Calculated properties

Sr2Mg3PtZn4 (space group P4mm) | GGA-PBEsol | ΔEf -0.3 eV atom⁻¹
ordered Cs0.5Rb0.5Br3 (space group P2_1/m) | r²SCAN | ΔEf -1.1 eV atom⁻¹
Sc3TcAl3Ge2 (space group P-62m) | r²SCAN | ΔEf -0.7 eV atom⁻¹
ordered Cs2Te0.5S2.5 (space group Cm) | r²SCAN+rVV10 | ΔEf -1.0 eV atom⁻¹